Simulation summary

Formula  Case  Functional  Remark  Highest temperature of the ALD window (scanned from 50 to 400 °C) [°C]
AB-type thermal ALD of Rh on Rh(211) (A = CpRh(CO)2, B = H2)  doses: 10 Pa for 2 s then 100 Pa for 10 s, with 5 s purges  a mean-field microkinetic model on RPBE//rev-vdW-DF2 (worse than guessing on published processes)  this model missed its lab check; every site acts as a step edge in the model; the precursor already loosens a ligand as it lands; the model has no sink for the precursor's carbon, so any that stays limits growth; no sign that the precursor is stable; the window has gaps  400
thermal ALD of Ru on Ru(10-15) using Ru(dmbd)(CO)3 and H2  doses: 10 Pa for 2 s then 100 Pa for 10 s, with 5 s purges, dmbd: 2,3-dimethylbutadiene  a mean-field microkinetic model on RPBE//rev-vdW-DF2 (worse than guessing on published processes)  this model missed its lab check; every site acts as a step edge in the model; the model has no sink for the precursor's carbon, so any that stays limits growth; no sign that the precursor is stable; near this end, growth that counts as self-limited may still rise with the dose  400
thermal atomic layer deposition of iridium on Ir(111) from iridium acetylacetonate (Ir(acac)3) and N2O  doses: 10 Pa for 2 s then 100 Pa for 10 s, with 5 s purges, acac: acetylacetonate  a mean-field microkinetic model on optB88-vdW//rev-vdW-DF2 (worse than guessing on published processes)  this model missed its lab check; the model has no sink for the precursor's carbon, so any that stays limits growth; no sign that the precursor is stable; near this end, the outcome rests on a by-product's vapour pressure, which is very unsure; near this end, etching may be this functional's error  375